* perovskite SrTiO3 with 4 Ca for Sr in 8 formula units, one quasi-random cell, (001) film at -1% biaxial strain, space group Pm: r2SCAN+rVV10 (remark: not checked against measurements; for one orientation of the dopants) CN_eff(Ca) 8.1, maximum atomic displacement of Ca relative to its ideal position 0.22 Å, avg. bond distance for Ti 1.940 Å, shortest Ti bond length 1.861 Å, CN_eff(Ti) 5.8, maximum atomic displacement of Ti relative to its ideal position 0.11 Å